Calculated properties

Calculations on triclinic W2Rh2CoAl5 [P1, triclinic] (chemically ordered, P1) with optPBE-vdW yield a DOS near EF (about ±0.4 eV) of 0.457 states/eV per atom.
With optB86b-vdW, we obtain for tetragonal LaNi2B2C [I4/mmm, tetragonal] (using the UNi2B2C cell parameters) a DOS near EF (about ±0.4 eV) of 0.437 states/eV per atom.
With DFT (PBEsol), we obtain for VRh [Pmma] (on the lattice of TaRh) a DOS near EF (about ±0.4 eV) of 1.366 states/eV per atom, a polycrystalline shear modulus in the Voigt-Reuss-Hill approximation of 51.16 GPa, a Young's modulus (Voigt–Reuss–Hill average) of 133.6 GPa, a Poisson's ratio (Voigt–Reuss–Hill average) of 0.305, an aggregate compressional wave velocity VP of 4.690 km s⁻¹ and a S-wave velocity of the polycrystalline material of 2.482 km s⁻¹.
Calculations on trigonal AgAuCu3In [P-3m1, trigonal] (P-3m1 configuration, 100% heteroatomic pairs) with r2SCAN meta-GGA yield a DOS near EF (about ±0.4 eV) of 0.286 states/eV per atom and a total energy with respect to the P3m1-ordered phase of 4.168 meV/atom.
Calculations on MgNi6As4 [P-6m2] with DFT (PBEsol) yield a DOS near EF (about ±0.4 eV) of 0.565 states/eV per atom.
Calculations on Y6CAs2S3 [C2/m] with DFT (PBEsol) yield a DOS near EF (about ±0.4 eV) of 0.255 states/eV per atom.
With r2SCAN meta-GGA, we obtain for orthorhombic BaSrIrO4 [Cmcm, orthorhombic] (remark: doubtful: the cells may be in different spin or electronic states, so their differences needn't come from the stated change) a DOS near EF (about ±0.4 eV) of 0.448 states/eV per atom.
With DFT-LDA, we obtain for monoclinic VSnTeS2Se [Cm, monoclinic] a DOS near EF (about ±0.4 eV) of 0.617 states/eV per atom, a spin polarisation in the vicinity of the Fermi level of 31.33 % and a maximum atom-resolved spin moment of 0.938 Bohr magnetons.